DFT results

crystal, space group, system, lab value, theory, result
BiGaSe3, "C2/m, No. 12", -, -, r2SCAN+rVV10, E_form -0.5 eV per atom
Cu6P2S, Immm, -, -, DFT (r2SCAN), net magnetization 0.0 μB/atom
La2H5, R-3m, -, -, r2SCAN+rVV10, E_form -0.7 eV per atom
Pd4HgIn3, Im-3m, "wavelength: 800, thickness: 10", -, "PBEsol, from the optical spectrum", conduction-electron plasma energy 7.13 eV
NbSbTc, "F-43m, No. 216", -, -, DFT (r2SCAN), E_form -0.1 eV per atom
LiBeSb, P63mc, -, -, DFT (PBEsol), net magnetization 0.0 μB/atom
B2Li3O6Sc, "P-3, No. 147", -, -, DFT (r2SCAN), ε∞ 2.98; wavenumber of the softest optical phonon 152 1/cm; highest Γ-point phonon frequency including LO–TO splitting 1394 1/cm; 1/ε∞ − 1/ε_0 0.241
Tl3HgBr5, I4/mcm, -, -, DFT (r2SCAN), ε∞ 5.28
AsGeIr2Sr, "I4mm, No. 107", -, -, anisotropic Eliashberg theory in PBEsol, critical temperature within the anisotropic Migdal–Eliashberg formalism 0.5 K
pyrochlore In2Mn2O7, -, -, -, DFT (r2SCAN), net magnetization 0.5 μB/atom
CaIn2Sn, "P4/mmm, No. 123", "wavelength: 532, thickness: 10", -, DFT (PBEsol), minimum ħω_p over polarizations 7.51 eV; R at 532 nm 77 %; −ε1/ε2 at 532 nm 1.39; CIELAB lightness 91; a* 1; b* component in CIE L*a*b* color space 1
bismuth monochloride (BiCl), "C2/m, No. 12", -, -, "PBE+D3, averaged at 300 K", mean hole effective mass mh* 0.31 m_e
silicon diphosphide (SiP2), "P-421m, No. 113", -, -, DFT (r2SCAN), net magnetization 0.0 μB/atom
monoclinic strontium aluminate, -, -, -, "r2SCAN, averaged at 300 K", mean hole effective mass mh* 6.95 m_e
Ac2CaTe4, "I-42d, No. 122", -, -, r2SCAN+rVV10, volume per atom 34 A^3/atom
AgCl4H4N, "P-4, No. 81", -, -, r2SCAN+rVV10, E_form -0.6 eV per atom
ZrNI, I-4m2, -, -, r2SCAN+rVV10, volume per atom 24 A^3/atom
wurtzite aluminum antimonide, -, -, "AlSb (zincblende, F-43m): formation enthalpy = -50.4 kJ/mol (298.15 K)", hybrid DFT (HSE06), E_form -0.3 eV per atom
PbGe2S3, P21/c, -, -, r2SCAN+rVV10, lowest optical phonon frequency at Γ 32 1/cm; highest Γ-point phonon frequency including LO–TO splitting 331 1/cm
K2MgPd2, "P4/nmm, No. 129", -, -, "r2SCAN, for the best-conducting or the mean polarisation", ħω_p of the lowest plasmon (most conductive polarisation or polarisation average) 5.56 eV
BaO3Po, "Imma, No. 74", -, -, hybrid DFT (HSE06), volume per atom 17 A^3/atom
Ge5Pt4Zn3, "P-4m2, No. 115", -, -, DFT (r2SCAN), "total solar absorptance of a smooth, flat surface 29 %; −ε1/ε2 at 633 nm 0.89; R at 633 nm 71 %; visible light transmittance of a film 10 nm thick 30 %; difference in %R between polarizations (λ = 633 nm) 1 points"
marcasite-type osmium ditelluride, -, -, -, r2SCAN+rVV10, net magnetization 0.0 μB/atom
SrZn2O3, Cmc21, -, -, "a calculation of effective masses (r2SCAN on HSE06's structure, without spin-orbit coupling)", lowest hole effective mass in any crystal direction 1.07 m_e; effective hole mass mh* along the direction of largest mass 8.80 m_e; splitting between the top two valence bands at the VBM 0.12 eV; minimum interband spacing to the next-higher band over near-edge electron states 2.68 eV; smallest energy separation to the next band among states near the valence band maximum 0.04 eV